Simulation summary

r²SCAN predicts that the (0 0 1) facet of monoclinic NbBa$_{2}$Li$_{3}$N$_{4}$ (space group C2/c, No. 15) (9.6-Å-thick slab) has a surface energy per unit area of 0.93 J m⁻².